DFT results

formula  symmetry  functional  formation energy [eV per atom]
K2GaF5  P4/mmm  r2SCAN+rVV10  -3.07
Fe2Rb4O3  C2/m  r²SCAN  -1.10
Mn11SiO24  Pmmm  r2SCAN+U  -1.93
V2SrBa2O8  R-3m  r²SCAN  -3.12
RuMoP  P-62m  r²SCAN  -0.52
C2SF6  P21/m  r2SCAN+D4  -1.13
ThCI  C2/m  r2SCAN+rVV10  -1.03
Zr2TiZn  Fm-3m  PBE  -0.03
AuRbI2  P2/m  HSE06  -0.89
ordered Ba0.5Sr0.5MoO4  I-4  HSE06  -2.57
CsFeSbAs  I4/mmm  r2SCAN+rVV10  -0.33
WOsIr  Pnma  r²SCAN  -0.18